Formula & System & Method & Remark & ¹⁷O quadrupole coupling C_Q (eQV_zz/h) [MHz] \\
\hline
amorphous InGaZnO4 with a low mass density of 5.53 g cm⁻³ & O atom (bonded to 2 In and 1 Ga; 2.78 Å from the defect) at interstitial H (charge -1; as H on metal; nearest metals In at 1.9 Å, In at 2.0 Å, In at 3.6 Å, In at 3.7 Å and In at 3.7 Å) & HSE06 on r²SCAN geometries & such values missed their lab check; a learned potential made the glass; usually not the lowest form at this charge & 5.73 \\